## interstitial carbon near the 4H-SiC(1-100)/SiO2 interface, 0.1 Å into the amorphous SiO2 from interface 1, bonded to 1 C + 1 O + 1 Si at charge +2, bonded to 1 C + 3 Si at charge -2
r2SCAN meta-GGA results
remark: one site in one model; shallow levels aren't counted; includes a wider rearrangement of the stack
stable charge state q at EF = EV (4H-SiC): 2 e
lowest-formation-energy charge state at the 4H-SiC conduction band minimum: -1 e